Simulation summary

With r²SCAN, we obtain for PbPtTe (space group P213) a theoretical density of 11.85 g/cc, a ΔE vs. competing phases of -15 meV per atom, an atomisation energy per atom of 4.01 eV atom⁻¹ and an electronic density of states at the Fermi level N(EF) of 0.19 per eV per atom.
Calculations on Sr2NiH5 (space group I4mm, No. 107) with r2SCAN+rVV10 yield a theoretical density of 3.90 g/cc, a ΔE vs. competing phases of 24 meV per atom and an atomisation energy per atom of 3.11 eV atom⁻¹.